{"compound": "Sn3CSi6", "space_group": "#8", "method": "r2SCAN", "average distance between Sn and its 4 nearest neighbours [Å]": 2.541, "average distance between C and its 4 nearest neighbours [Å]": 2.184}
{"compound": "ordered K1.5Rb0.5SnAs2", "space_group": "#8", "method": "HSE06", "average distance between Sn and its 4 nearest neighbours [Å]": 2.633}
{"compound": "ordered CdSnAs0.5Sb1.5", "space_group": "#5", "method": "r2SCAN", "average distance between Sn and its 4 nearest neighbours [Å]": 2.786}
{"compound": "ordered Sn0.75Ge0.25", "space_group": "#12", "method": "r2SCAN", "average distance between Sn and its 4 nearest neighbours [Å]": 2.782}
{"compound": "SnAs", "space_group": "#12", "method": "r²SCAN+D3(BJ)", "average distance between Sn and its 4 nearest neighbours [Å]": 2.696}
{"compound": "ordered ZnSn0.25Ge0.75N2", "space_group": "#1", "method": "HSE06", "average distance between Sn and its 4 nearest neighbours [Å]": 2.036}
{"compound": "HfSn5Se12", "space_group": "C2", "method": "PBEsol", "average distance between Sn and its 4 nearest neighbours [Å]": 2.551, "average distance between Hf and its 4 nearest neighbours [Å]": 2.639}